crystal  space group  case  theory  remark  result
Ba2CoN2  I4/mmm  -  DFT-r2SCAN  doubtful  orbital magnetic moment μ_L of the most magnetic species 0.107 Bohr magnetons
NiPt  I41/amd  (001) face, 7.6 Å thick layer  DFT-r2SCAN  doubtful  orbital magnetic moment μ_L of the most magnetic species 0.024 Bohr magnetons
ZrMnZn2Cu2  Imm2  -  DFT-r2SCAN  -  orbital magnetic moment μ_L of the most magnetic species 0.007 Bohr magnetons; alloy formation enthalpy from the F-43m parent compounds ZrMnZn4 and ZrMnCu4 -43.72 meV atom⁻¹; ν (Hill average) 0.290; longitudinal sound velocity v_l (polycrystalline) 5.137 km/s; v_t (polycrystal) 2.795 km/s; θ_D from elastic constants 381.3 K
β-cobalt  -  -  DFT (LDA)  -  orbital magnetic moment μ_L of the most magnetic species 0.047 Bohr magnetons
MnCo2Zn  Fm-3m  -  DFT-r2SCAN  doubtful  orbital magnetic moment μ_L of the most magnetic species 0.007 Bohr magnetons